ZrSiC2(11-20) surface [P3m1], 6.6 Å film by DFT-HSE06 (remark: doubtful: the cells may differ in a second way, such as a distortion that only some of them made, so their differences needn't come from the stated change) => electron affinity (EA) 2.7 eV
AgP2(001) surface [P2_1/c], 14.2 Å film by DFT-PBEsol => theoretical band gap Eg 0.2 eV
K2AlInTe4 [I-42m] by PBEsol+D3(BJ) => electron effective mass m* 0.28 m_0
GaAl6As5Sb2 [Cm], neutral As-on-Sb antisite (site 2 of 2), 42-atom cell by PBEsol+D3 => theoretical largest spacing between adjacent energy levels near the Fermi level 0.241 eV, theoretical gap between the highest occupied and lowest unoccupied levels 0.241 eV
Ti2MoSi6 [C222], neutral O interstitial, 36-atom cell by optB88-vdW => DOS within ~0.4 eV of EF 0.318 states/eV per atom
SrInAs [P3m1], Na-for-Sr substitution, 11.1% Na by DFT (LDA) => theoretical largest spacing between adjacent energy levels near the Fermi level 0.335 eV, theoretical gap between the highest occupied and lowest unoccupied levels 0.000 eV
AgReO4 [I41/a], (001) surface, 11.3 Å film by DFT-r2SCAN => electron affinity (EA) 5.1 eV
Ga2Al3As4Sb(11-20) surface [R3m], 4.1 Å film by DFT-r2SCAN (remark: doubtful: it includes the strain energy of another functional's geometry) => surface energy γ 0.6 J m⁻²
TiRu2Al(110) surface [P4/mmm], 8.5 Å film by DFT-r2SCAN => surface energy γ 2.6 J m⁻²
Mo3CrN4(11-20) surface [P-6m2], 4.2 Å film by DFT-r2SCAN (remark: doubtful) => WF 4.1 eV
Nb, film with its surfaces parallel to the (110) planes, about 9 Å thick, with Ag for the outermost Nb by DFT-PBE => mean nearest-neighbor separation 2.803 angstrom, separation of the outermost nuclei along the surface normal 6.940 angstrom, minimum distance d_min from a substitution site to any atom in the rest of the slab 2.891 angstrom
As2Se3 [P2_1/c] by DFT (LDA) => theoretical lowest direct bandgap 1.000 eV; vs measured: As2Se3 (phase not stated): smallest direct gap = 2.2 eV (single crystal, optical absorption and photoconduction)
Hg3Zn2SeTe4(11-20) surface [R3m], 6.6 Å film by DFT-PBEsol => surface energy γ 0.2 J m⁻²
Mn3Sn(0001) surface [P6_3/mmc], 4.2 Å film by DFT-PBE => DOS within ~0.2 eV of EF 1.328 states/eV per atom, spin polarization near EF 14.19 %, highest spin magnetic moment among all atomic sites 2.638 Bohr magnetons
TiMoN [P3m1], (11-20) surface, 6.0 Å film by DFT-PBEsol => theoretical band gap Eg 0.0 eV
ordered PbS0.5Te0.5(11-20) surface [P3m1], 6.5 Å film by HSE06@PBE => theoretical band gap Eg 0.9 eV